DFT results

## five-coordinate site of α-AlF<sub>3</sub>(01-12), reaction Al(OiPr)3* → Al vacancy + Al(OiPr)3(g) at a top Al atom (originally bonded to 5 F), surface unit cell of 1.92 nm²
rev-vdW-DF2//r²SCAN+rVV10 results
remark: not checked against measurements; a state may be metastable
E<sub>des</sub>(etch product): 4.58 eV

## fluorine-passivated α-Al<sub>2</sub>O<sub>3</sub>(0001) with 10.2 fluorine atoms per nm², reaction Al(CH3COO)2* + F* → Al vacancy + AlF(CH3COO)2(g) at a top Al atom (originally bonded to 3 F and 3 O), for a reconstructed variant of the surface, lateral cell area 1.37 nm²
ωB97M-V//r²SCAN+rVV10 results
remark: not checked against measurements; the surface has many rebuilt forms, and lower ones may exist
E<sub>des</sub>(etch product): 6.23 eV

## bare CoO(100), reaction CoCl2(CO)2* + 2 H* (on O) → Co vacancy holding 2 H + CoCl2(CO)2(g) at a top Co atom (originally bonded to 5 O), 1.42 nm² cell
RPBE//r²SCAN+rVV10 results
remark: not checked against measurements; a state is an ion pair, not a neutral adsorbed molecule; a state may be metastable; a structure isn't fully relaxed; another spin state is close in energy; its electronic state is in doubt
E<sub>des</sub>(etch product): 1.68 eV

## GaF<sub>3</sub>(01-12) plus one GaF<sub>3</sub> unit, reaction Ga(HCOO)3* → Ga(HCOO)3(g) at the added Ga atom (originally bonded to 6 F), surface unit cell of 2.01 nm²
HSE06-D3(BJ)//r²SCAN+rVV10 results
remark: not checked against measurements; a state is an ion pair, not a neutral adsorbed molecule; a state may be metastable
E<sub>des</sub>(etch product): 3.14 eV

## (10-10) LaCl<sub>3</sub>, reaction La(OiPr)3* → La vacancy + La(OiPr)3(g) at a top La atom (originally bonded to 8 Cl), surface unit cell of 1.96 nm²
HSE06-D3(BJ)//r²SCAN+rVV10 results
remark: not checked against measurements
E<sub>des</sub>(etch product): 5.23 eV

## (01-12) InF<sub>3</sub>, reaction In(OiPr)* + 2 F* → In vacancy + InF2(OiPr)(g) at a top In atom (originally bonded to 6 F), surface unit cell of 1.17 nm²
r²SCAN+rVV10 results
remark: not checked against measurements
E<sub>des</sub>(etch product): 5.30 eV

## rutile-structured SnO<sub>2</sub>(110) after surface fluorination to 9.3 F/nm², reaction Sn(tfac)4* → Sn vacancy + Sn(tfac)4(g) (tfac = trifluoroacetylacetonate) at a top Sn atom (originally bonded to 5 O and 1 F), surface unit cell of 1.29 nm²
rev-vdW-DF2//r²SCAN+rVV10 results
remark: not checked against measurements; a state may be metastable; crowded by its periodic images; sensitive to the slab's thickness; the last uptake includes an O atom's return to its site
E<sub>des</sub>(etch product): 1.92 eV

## fluorinated MgO(111), with 13.1 F per nm², reaction MgCl* + F* → Mg vacancy + MgFCl(g) at a top Mg atom (originally bonded to 3 O and 3 F), surface unit cell of 1.22 nm²
rev-vdW-DF2//r²SCAN+rVV10 results
remark: not checked against measurements
E<sub>des</sub>(etch product): 5.40 eV

## (100) LiF, reaction Li(en)* + F* → Li vacancy + LiF(en)(g) (en = ethylenediamine) at a top Li atom (originally bonded to 5 F), surface unit cell of 1.18 nm²
RPBE//r²SCAN+rVV10 results
remark: not checked against measurements
E<sub>des</sub>(etch product): 2.14 eV

## (001) SnF<sub>4</sub>, reaction Sn(SCH3)2* + 2 F* → Sn vacancy + SnF2(SCH3)2(g) at a top Sn atom (originally bonded to 6 F), surface unit cell of 1.65 nm²
r²SCAN+rVV10 results
remark: not checked against measurements; a state may be metastable
E<sub>des</sub>(etch product): 4.19 eV

## fluorinated (-111) facet of m-HfO<sub>2</sub> carrying 18.3 F per square nanometre, reaction HfCl3* + F* → Hf vacancy + HfFCl3(g) at a top Hf atom (originally bonded to 6 F; already out on the surface, 6.3 Å from its lattice site), for a reconstructed variant of the surface, lateral cell area 1.31 nm²
RPBE//r²SCAN+rVV10 results
remark: not checked against measurements; the surface has many rebuilt forms, and lower ones may exist; the surface is metastable, as it has a lower form
E<sub>des</sub>(etch product): 0.57 eV

## (111) CaF<sub>2</sub>, reaction CaBr2* → Ca vacancy + CaBr2(g) at a top Ca atom (originally bonded to 7 F), surface unit cell of 1.52 nm²
r²SCAN+rVV10 results
remark: not checked against measurements; a state may be metastable
E<sub>des</sub>(etch product): 6.28 eV